Computed values

the I6 Mg2 Sn1 (0001) surface in P-31m was studied in r2SCAN+rVV10, where its surface energy equals 0.10 J/m².
the N2 Sc1 Zr2 (01-18) surface in R-3m was studied in DFT-r2SCAN, where its surface energy equals 1.68 J/m².
The (101) surface of CaNd3Ru4O12 in Pm was studied in DFT-r2SCAN, where its surface energy equals 1.58 J/m².
Within r2SCAN+rVV10, the (150) surface of Ge2Te2Se in Cmc21 is found to have a surface energy of 0.30 J/m².
Within DFT-r2SCAN, the Au1 Bi1 K2 (310) surface in Cmcm is found to have a surface energy of 0.26 J/m².
the Al1 Ga1 O3 (0001) surface in R3c was studied in DFT-r2SCAN, where its surface energy equals 1.67 J/m².
the N2 O1 Sr4 (111) surface in P2/m was studied in DFT-r2SCAN, where its surface energy equals 0.43 J/m².
Within DFT-r2SCAN, the Cu2 La1 Si1 (11-24) surface in P6$_3$/mmc is found to have a surface energy of 1.21 J/m².
Within DFT-r2SCAN, the Al2 Ga1 Sb3 (112) surface in I-4m2 is found to have a surface energy of 0.72 J/m².
The (0001) surface of RhBi2 in P31m was studied in DFT-PBEsol, where its surface energy equals 0.27 J/m².
Within DFT-r2SCAN, the Bi1 In1 Se3 (11-20) surface in R3m is found to have a surface energy of 0.41 J/m².
the Ca1 Li2 Mg2 N2 O1 (10-14) surface in R-3m was studied in r2SCAN+rVV10, where its surface energy equals 1.04 J/m².